DFT results

Q: What does r²SCAN+rVV10 give for tetragonal LiHg₂InTe₄ (I4̄2m)?
A: The mass density is 6.39 g/cm³, the ΔE vs. competing phases is 4 meV atom⁻¹ and the cohesion energy is 2.42 eV atom⁻¹.

Q: What does r2SCAN give for tetragonal Co₄Ni₁₅Zn (P4/mmm)?
A: The mass density is 9.17 g/cm³, the ΔE vs. competing phases is 19 meV atom⁻¹, the cohesion energy is 4.53 eV atom⁻¹ and the DOS(E_F) is 0.91 per eV per atom.

Q: What does r2SCAN give for cubic Y₄RhSe₃ (I4̄3m)?
A: The mass density is 5.93 g/cm³, the ΔE vs. competing phases is -14 meV atom⁻¹, the cohesion energy is 5.46 eV atom⁻¹ and the DOS(E_F) is 0.12 per eV per atom.

Q: What does r2SCAN give for monoclinic KMg₂V₄Si₈O₂₄ (P2)?
A: The mass density is 3.12 g/cm³, the ΔE vs. competing phases is 19 meV atom⁻¹, the cohesion energy is 6.17 eV atom⁻¹ and the DOS(E_F) is 0.14 per eV per atom.

Task: estimate the r²SCAN+rVV10 result for rhombohedral Sc₂Sn₃Br₁₂ (R3c).
Answer: mass density 4.59 g/cm³, ΔE vs. competing phases 26 meV atom⁻¹ and cohesion energy 3.49 eV atom⁻¹

Task: estimate the r2SCAN result for monoclinic YZrNi₂ (P2₁/m).
Answer: mass density 6.78 g/cm³, ΔE vs. competing phases 7 meV atom⁻¹ and DOS(E_F) 0.68 per eV per atom

Task: estimate the r2SCAN result for hexagonal Zr (P6/mmm) (nonmagnetic calculation).
Answer: mass density 6.56 g/cm³, cohesion energy 5.44 eV atom⁻¹ and DOS(E_F) 1.985 per eV per atom
As measured, Zr (P63/mmc) has a density of 6500 kg/m³ (343 K). As measured, Zr (hcp, P63/mmc) has a cohesive energy of 146 kcal/mol (heat of sublimation).

Task: estimate the r2SCAN result for Mo3IrC2 (P-6m2).
Answer: mass density 11.73 g/cm³, cohesion energy 6.71 eV atom⁻¹ and DOS(E_F) 0.326 per eV per atom

Task: estimate the r2SCAN result for tetragonal ReAlGe (P4/nmm).
Answer: mass density 11.04 g/cm³, ΔE vs. competing phases 32 meV atom⁻¹ and cohesion energy 5.23 eV atom⁻¹

Task: estimate the r2SCAN result for trigonal Ca₂MgO₃ (P3̄m1).
Answer: mass density 3.45 g/cm³, ΔE vs. competing phases 80 meV atom⁻¹ and cohesion energy 5.46 eV atom⁻¹

Task: estimate the r2SCAN result for monoclinic Ge₅Se₄S (C2/m).
Answer: mass density 5.44 g/cm³, ΔE vs. competing phases 120 meV atom⁻¹ and cohesion energy 3.38 eV atom⁻¹

Task: estimate the r2SCAN result for Zr5N6 (R-3m).
Answer: mass density 6.80 g/cm³, ΔE vs. competing phases 216 meV atom⁻¹, cohesion energy 6.85 eV atom⁻¹ and DOS(E_F) 0.28 per eV per atom

Task: estimate the r2SCAN result for Sr2SnO4 (P42/ncm).
Answer: mass density 5.70 g/cm³, ΔE vs. competing phases -11 meV atom⁻¹ and cohesion energy 5.22 eV atom⁻¹

Q: What does r2SCAN give for cubic Ga₄Al₁₂SiAs₁₅ (I4̄3m)?
A: The mass density is 3.99 g/cm³, the ΔE vs. competing phases is 32 meV atom⁻¹, the cohesion energy is 3.72 eV atom⁻¹ and the DOS(E_F) is 0.18 per eV per atom.

Q: What does r²SCAN+rVV10 give for tetragonal La₅AuTe₄ (I4/m)?
A: The mass density is 7.05 g/cm³, the cohesion energy is 5.14 eV atom⁻¹ and the DOS(E_F) is 0.413 per eV per atom.

Task: estimate the r²SCAN+rVV10 result for L10 PdZn (P4/mmm).
Answer: mass density 10.38 g/cm³, ΔE vs. competing phases -71 meV atom⁻¹, cohesion energy 3.66 eV atom⁻¹ and DOS(E_F) 0.20 per eV per atom

Task: estimate the r²SCAN+rVV10 result for rhombohedral Ge₁₇Te₂ (R3̄m).
Answer: mass density 5.45 g/cm³, ΔE vs. competing phases 43 meV atom⁻¹ and cohesion energy 3.87 eV atom⁻¹

Task: estimate the r²SCAN+rVV10 result for monoclinic Cs₃SnPo₃ (C2/m).
Answer: mass density 5.48 g/cm³, ΔE vs. competing phases 9 meV atom⁻¹ and cohesion energy 2.79 eV atom⁻¹

Task: estimate the r²SCAN+rVV10 result for hexagonal NaCu₅S₃ (P6₃22).
Answer: mass density 5.13 g/cm³, ΔE vs. competing phases -7 meV atom⁻¹, cohesion energy 3.88 eV atom⁻¹ and DOS(E_F) 0.06 per eV per atom

Q: What does vdW-DF-cx give for CsTa8Te12 (P-1)?
A: The mass density is 7.15 g/cm³, the ΔE vs. competing phases is 20 meV atom⁻¹ and the DOS(E_F) is 0.38 per eV per atom.

Q: What does r2SCAN give for tetragonal Ba₃SnS₅ (P4/ncc)?
A: The mass density is 4.35 g/cm³, the ΔE vs. competing phases is 24 meV atom⁻¹ and the cohesion energy is 4.49 eV atom⁻¹.

Task: estimate the r2SCAN result for orthorhombic CuMn₂Te₆ (Pbca).
Answer: mass density 6.51 g/cm³, ΔE vs. competing phases 30 meV atom⁻¹, cohesion energy 2.93 eV atom⁻¹ and DOS(E_F) 0.28 per eV per atom

Q: What does r2SCAN give for trigonal W₂₅N₃₆ (P321) (nonmagnetic calculation)?
A: The mass density is 12.90 g/cm³, the cohesion energy is 6.61 eV atom⁻¹ and the DOS(E_F) is 0.022 per eV per atom.

Q: What does r2SCAN give for TiTa2Au2C2 (R-3m)?
A: The mass density is 14.10 g/cm³, the cohesion energy is 6.65 eV atom⁻¹ and the DOS(E_F) is 0.43 per eV per atom.